DFT results

the gas-phase reaction MoO2Br2 + Si(OH)3(Si(OH)3) → MoO2(Si(OH)3)Br + SiBr(OH)3, second reactant: a molecular model of an oxygen vacancy, which is an Si-Si bond; surface modeled: silica
functional: ωB97X-D3(BJ)
length of the reacting Mo–Br bond in the first reactant: 2.38 Å
Mo-Br Mayer BO (reacting bond, reactant 1): 1.03
Hirshfeld stockholder charge of the first reactant's molybdenum atom: 0.83 e
bond length r(Si–Si) for the reacting bond of reactant 2: 2.32 Å
Mayer bond order for the Si-Si bond of the second reactant that undergoes reaction: 0.88
partial atomic charge (Hirshfeld) on the reacting silicon of the second reactant: 0.42 e

anatase-phase TiO2 (space group I41/amd) with 6.25% of the Ti atoms replaced by Sn (1.8×10²¹ cm⁻³), periodic dopants in charge state q = 0, undoped lattice parameters from r2SCAN, w/o SOC
functional: HSE06 on r²SCAN geometries
remark: not checked against measurements
conduction band velocity normalized to the undoped band's at the level one electron per dopant would reach (corrected for the dopant array's band folding): 1.01
Bloch spectral weight of the unfolded CB where EF would lie if each dopant donated one electron: 87 %
Sn-projected weight of the conduction band at the EF expected for one electron per dopant: 0.0 %
wavefunction weight of the undoped conduction band on the replaced atom, at the nominal Fermi level for one electron per impurity atom: 6.0 %